DFT results

mBEEF run on Ti2TaNbC4 in Pmmm finished: density of states within about 0.4 eV of the Fermi energy = 0.265 states/eV per atom
GGA-PBEsol run on Ca4AgAuCu8As6 in I-42m finished: density of states within about 0.4 eV of the Fermi energy = 0.301 states/eV per atom, alloy formation enthalpy from the P-4m2 parent compounds Ca2AgCu4As3 and Ca2AuCu4As3 = -0.064 meV atom⁻¹
GGA-PBEsol run on LiRuBi2O6 (lithium ruthenium bismuth oxide) in P21/c, neutral v_Li, 40-site supercell (remark: not the ground state; doubtful: the moment doesn't fit the electron count, so bands are partly filled on this k-mesh) finished: density of states within about 0.4 eV of the Fermi energy = 0.399 states/eV per atom, spin polarization near E_F = -3.41 %, net spin magnetization integrated over the cell = 8.205 μ_B, largest on-site spin moment = 1.100 μ_B
optB88-vdW run on Ti2TaNbN4 (titanium tantalum niobium nitride) in I4/mmm finished: density of states within about 0.4 eV of the Fermi energy = 0.454 states/eV per atom
optB88-vdW run on LaPt4Zn in F-43m, neutral La vacancy, 24-atom cell finished: density of states within about 0.4 eV of the Fermi energy = 0.639 states/eV per atom
DFT-LDA run on YPdAl5 in P4/mmm finished: density of states within about 0.4 eV of the Fermi energy = 0.323 states/eV per atom
DFT-LDA run on ditungsten carbide in P-31m, Sc_W, 1 out of 18 finished: density of states within about 0.4 eV of the Fermi energy = 0.505 states/eV per atom
HSE run on NbW2Mo8 in C2/m finished: density of states within about 0.4 eV of the Fermi energy = 0.409 states/eV per atom
HSE06+D3(BJ) run on Hf4TaSe10 (hafnium tantalum selenide) in C2/m, neutral Cu_i, 30-site supercell (remark: doubtful: the cells may differ in a second way, such as a distortion that only some of them made, so their differences needn't come from the stated change) finished: density of states within about 0.4 eV of the Fermi energy = 0.144 states/eV per atom
r²SCAN run on V4Cr2Mn3 intermetallic in P-3m1, neutral antisite vanadium on the Cr sublattice, 36-site supercell finished: density of states within about 0.4 eV of the Fermi energy = 0.615 states/eV per atom
SCAN+rVV10 run on Bi3TeSe3 in P21/m finished: density of states within about 0.4 eV of the Fermi energy = 0.325 states/eV per atom
r²SCAN run on MnRhBi3 intermetallic in C2/m, Re_Mn (10-fold site), 1 out of 6 (remark: doubtful) finished: density of states within about 0.4 eV of the Fermi energy = 0.487 states/eV per atom, spin polarization near E_F = -8.20 %, net spin magnetization integrated over the cell = 19.39 μ_B, largest on-site spin moment = 4.298 μ_B
DFT-LDA run on aluminum diboride in P6/mmm, Co_Al, 1 out of 18 (remark: doubtful) finished: density of states within about 0.4 eV of the Fermi energy = 0.148 states/eV per atom, net spin magnetization integrated over the cell = 1.484 μ_B
rev-vdW-DF2 run on HfZr4N in P-1 finished: density of states within about 0.4 eV of the Fermi energy = 0.874 states/eV per atom
WC run on V3Mo2Pd in P4/mmm, neutral Mo-on-V antisite (next to 4 Mo, 4 Pd and 6 V), 24-atom cell finished: density of states within about 0.4 eV of the Fermi energy = 0.981 states/eV per atom
DFT-LDA run on V7Pt intermetallic in Im-3m, Pd_Pt, 1 out of 4 finished: density of states within about 0.4 eV of the Fermi energy = 1.217 states/eV per atom
MS1 run on CrAu5 intermetallic in Cmmm finished: density of states within about 0.4 eV of the Fermi energy = 0.387 states/eV per atom, largest on-site spin moment = 3.793 μ_B
OFR2 run on hexagonal magnesium diboride, Ni_Mg, 1 out of 8 finished: density of states within about 0.4 eV of the Fermi energy = 0.232 states/eV per atom
GGA-PBEsol run on RuWO5 in Amm2, neutral Ru vacancy, 28-atom cell finished: density of states within about 0.4 eV of the Fermi energy = 0.269 states/eV per atom
AM05 run on CaPt4Si2 (calcium platinum silicide) in P42/mnm finished: density of states within about 0.4 eV of the Fermi energy = 0.420 states/eV per atom
WC run on Ta2CrFe3 intermetallic in R-3m, Mn_Cr, 1 out of 4 finished: density of states within about 0.4 eV of the Fermi energy = 1.258 states/eV per atom, spin polarization near E_F = -10.36 %, net spin magnetization integrated over the cell = 7.336 μ_B, largest on-site spin moment = 0.790 μ_B
vdW-DF3-opt2 run on LaCuO3 in R-3c, Ba substituting for La, 1 in 8 finished: density of states within about 0.4 eV of the Fermi energy = 0.235 states/eV per atom
r²SCAN+D3(BJ) run on HfTaPtS6 in Cm finished: density of states within about 0.4 eV of the Fermi energy = 0.398 states/eV per atom
GGA-PBEsol run on A15 Ta3Sn, Cd_Sn, x_Cd = 25% finished: density of states within about 0.4 eV of the Fermi energy = 1.117 states/eV per atom
GGA-PBEsol run on CeCo3B2 in P6/mmm finished: density of states within about 0.4 eV of the Fermi energy = 0.768 states/eV per atom
r²SCAN+SOC run on Ba2Au2SnAs (barium gold tin arsenide) in P-6m2, Zn_As, 1 out of 4 finished: density of states within about 0.4 eV of the Fermi energy = 0.475 states/eV per atom
GGA-PBEsol run on Ru2Pt3 intermetallic in R-3m finished: density of states within about 0.4 eV of the Fermi energy = 1.056 states/eV per atom
r²SCAN+SOC run on Hf3TaRu4 intermetallic in P4/mmm, neutral v_Ta, 32-site supercell finished: density of states within about 0.4 eV of the Fermi energy = 0.209 states/eV per atom
r²SCAN run on NiAs-type scandium monotelluride, B_Te, x_B = 12.5% finished: density of states within about 0.4 eV of the Fermi energy = 0.553 states/eV per atom
r²SCAN run on La5Rh2Au in Fmmm, neutral Au-on-Rh antisite (site 1 of 2), 32-atom cell finished: density of states within about 0.4 eV of the Fermi energy = 1.042 states/eV per atom
r²SCAN+rVV10 run on Al4Ti3C6 in R-3m, neutral Al-on-Ti antisite (site 1 of 2), 52-atom cell finished: density of states within about 0.4 eV of the Fermi energy = 0.167 states/eV per atom
GGA-PBEsol run on RuCo4Si5 (ruthenium cobalt silicide) in P4/mmm finished: density of states within about 0.4 eV of the Fermi energy = 0.662 states/eV per atom